compound, case, theory, remark, result
"Cd-doped Si (Fd-3m, 3.9×10²⁰ cm⁻³, 0.781 at.% substitutional Cd)", "neutral dopants in a periodic supercell, undoped r2SCAN lattice parameters, without SOC", TASK on r2SCAN geometries, not checked against measurements; its carriers are neither clearly free nor bound, shift of the conduction band edge on doping (aligned at the host's cores) 0.036 eV; spectral weight kept by the conduction band edge 98 %; share of the conduction band edge on Cd 0.6 %; spin splitting of the conduction band edge (minority minus majority) 0.010 eV
P-3m1 HfS₂ doped with 6.2×10^20 cm^-3 As on S sites (2.08% substitution), "layered bulk, neutral dopants in a periodic supercell, undoped r2SCAN+rVV10 lattice parameters, without SOC", TASK on r2SCAN+rVV10 geometries, not checked against measurements, shift of the conduction band edge on doping (aligned at the host's cores) 0.016 eV; spectral weight kept by the conduction band edge 100 %; share of the conduction band edge on As 0.2 %; spin splitting of the conduction band edge (minority minus majority) 0.009 eV
cubic BN (F-43m) with Si on 6.25% of the N sites (5.3×10²¹ cm⁻³), "periodic array of neutral dopants, at the undoped r2SCAN lattice, site symmetry -43m, no spin-orbit coupling", r²SCAN, "not checked against measurements; another form is close in energy, and other methods may prefer it; its carriers are neither clearly free nor bound", shift of the conduction band edge on doping (aligned at the host's cores) 0.033 eV; spectral weight kept by the conduction band edge 95 %; share of the conduction band edge on Si 8.0 %; spin splitting of the conduction band edge (minority minus majority) 0.075 eV